First-principles data

## La4GaSn3 (Pmm2, no. 25)
r2SCAN meta-GGA results
lattice constant a: 4.402 Å
lattice constant b: 4.807 Å
lattice constant c: 11.88 Å

## Ti2InN MAX phase, point defect Co_{Ti}, 1 out of 16
r2SCAN meta-GGA results
lattice constant a: 3.075 Å
lattice constant c: 13.93 Å
mean distance from the doped site to its 3 nearest neighbours: 2.199 Å
change in volume per atom: -0.315 %

## SrIn2P2 (C2/m, no. 12)
r2SCAN meta-GGA results
lattice constant a: 7.150 Å
lattice constant b: 4.129 Å
lattice constant c: 9.273 Å
density: 4.760 g/cm³
mean distance to the nearest neighbour: 2.727 Å
mean distance from Sr to its 6 nearest neighbours: 3.082 Å

## hexagonal Li3Sb (P63/mmc, no. 194), point defect Hg_{Li} (9-fold site), 16.7% Hg substitution
r2SCAN meta-GGA results
lattice constant a: 4.680 Å
lattice constant c: 8.512 Å
mean distance from the doped site to its 9 nearest neighbours: 2.935 Å

## pilsenite (Bi4Te3) (R-3m, no. 166), point defect Sb_{Bi} (6-fold site), 25% Sb substitution
r2SCAN meta-GGA results
lattice constant a: 4.432 Å
lattice constant c: 43.41 Å
mean distance from the doped site to its 6 nearest neighbours: 3.121 Å
change in volume per atom: -2.198 %

## ordered Mg0.25Cd0.5Zn0.25Te (Pm, no. 6), point defect Sb_{Zn}, 1 out of 4
DFT (PBEsol) results
lattice constant a: 7.717 Å
lattice constant b: 4.637 Å
lattice constant c: 7.817 Å
mean distance from the doped site to its 4 nearest neighbours: 2.998 Å
change in volume per atom: 2.590 %

## SrCa2Pd2 (P4/mbm, no. 127), point defect Ni_{Pd}, 1 out of 12
r2SCAN meta-GGA results
lattice constant a: 7.942 Å
lattice constant c: 4.231 Å
mean distance from the doped site to its 9 nearest neighbours: 3.075 Å
change in volume per atom: -0.345 %

## Y8As3PS4 (R-3m, no. 166)
r2SCAN meta-GGA results
lattice constant a: 8.026 Å
lattice constant c: 19.56 Å

## ordered Mg0.5Zn0.5Pd (I4/mmm, no. 139)
r2SCAN meta-GGA results
lattice constant a: 4.157 Å
lattice constant c: 6.790 Å

## Ba2Ag2NiO2Se2 (I4/mmm, no. 139), point defect As_{Se}, 1 out of 8
r2SCAN meta-GGA results
lattice constant a: 4.213 Å
lattice constant c: 20.01 Å
mean distance from the doped site to its 4 nearest neighbours: 2.664 Å
change in volume per atom: -0.500 %

## GaSe (P-6m2), Bi substituting for Ga (site 1 of 2), 25% Bi
r²SCAN+D3(BJ) results
lattice constant a: 3.767 Å
lattice constant c: 16.50 Å
mean distance from the doped site to its 4 nearest neighbours: 2.933 Å
change in volume per atom: 3.374 %

## Ni2PO5 (Fddd, no. 70), point defect C_{P}, 1 out of 4
DFT (PBEsol) results
lattice constant a: 7.321 Å
lattice constant b: 7.434 Å
lattice constant c: 11.57 Å
mean distance from the doped site to its 4 nearest neighbours: 1.399 Å
change in volume per atom: -3.574 %

## ScGe2TaO8 (I-4m2, no. 119), point defect S_{O} (site 1 of 2), 1 out of 32
HSE06 hybrid DFT results
lattice constant a: 6.631 Å
lattice constant c: 6.239 Å
mean distance from the doped site to its nearest neighbour: 2.064 Å
change in volume per atom: 2.593 %

## Au4In5Sn3 (R3m, no. 160), point defect Cd_{In} (site 1 of 5), 20% Cd substitution
r2SCAN meta-GGA results
lattice constant a: 4.652 Å
lattice constant c: 46.07 Å
mean distance from the doped site to its 4 nearest neighbours: 2.877 Å
change in volume per atom: -1.004 %

## Pt5In2 (Cccm, no. 66)
r2SCAN meta-GGA results
lattice constant a: 6.850 Å
lattice constant b: 12.26 Å
lattice constant c: 5.693 Å

## ordered Sn0.125Ge0.25Si0.625 (Amm2, no. 38), point defect Pb_{Sn}, 1 out of 4
r2SCAN meta-GGA results
lattice constant a: 3.978 Å
lattice constant b: 8.008 Å
lattice constant c: 11.30 Å
mean distance from the doped site to its 4 nearest neighbours: 2.596 Å
change in volume per atom: 0.497 %